[LAK] LiAlNb2O6 in Pmm2, at 2 GPa: calculated band-gap energy = 0.00 eV
[PET-OMAD-S (machine-learned potential)] GeSiSn2 in #25, (100) biaxial strain, ε = +1.5%: strain-induced change in total energy = 3.386 meV/atom, half-trace of the in-plane stress tensor (compression negative) = 1.314 GPa
[GGA-PBEsol] AgNO3 in R-3c: D_calc = 4.439 g/cm³, mean nearest-neighbour (NN) spacing = 1.496 angstrom, length of lattice vector a = 5.091 angstrom, lattice constant c = 16.99 angstrom, avg. NN distance at the Ag site (6 neighbors) = 2.407 angstrom [measured: a = 5.174, c = 17.018 Å (calcite type (NaNO3 structure), hexagonal cell, 483 K); AgNO3 (orthorhombic, Pbca): density 4.35 g/cm³]
[GGA-PBEsol] NbRu2Ta in #99, (110) biaxial strain, ε = +4.5%: volume per atom = 16.1 A^3/atom
[SevenNet-l3i5 (machine-learned potential)] CuHfO6ScTi in #146: elastic stiffness constant C44 = 40.60 GPa, polycrystalline Poisson's ratio ν (Hill average) = 0.339, speed of sound (longitudinal, polycrystalline) = 5.828 km/s, polycrystalline shear wave velocity = 2.878 km/s, θD from elastic constants = 423.0 K
[rVV10] CdSe2SnTe in #160, in the unit cell of PbSnSe2Te: DOS near EF (about ±0.2 eV) = 0.516 states/eV per atom
[r²SCAN] AlAs4Ga3 in #156, uniaxial strain ε = +1.2% along [0001]: softest optical mode frequency at q = 0 (negative if unstable) = 55.45 cm⁻¹
[GGA-PBEsol] matlockite (ClFPb): static dielectric constant ε0 = 38.9
[LDA] MgZn3O4 in Pm: CBM effective mass = 0.20 m_e
[PBE+D3(BJ)] indium monosulfide in #194: softest optical mode frequency at q = 0 (negative if unstable) = 24.85 cm⁻¹
[GGA-PBE] CuPt-ordered GaInSb2, uniaxial strain ε = -1.2% along [0001]: length of lattice vector a = 4.559 angstrom, lattice constant c = 22.04 angstrom, D_calc = 5.376 g/cm³, mean nearest-neighbour (NN) spacing = 2.732 angstrom, shortest In nearest-neighbour distance = 2.820 angstrom, longest In–X distance (X = first-shell neighbor) = 2.850 angstrom
[GGA-PBEsol] zinc-blende SiSn: volume per atom = 27.0 A^3/atom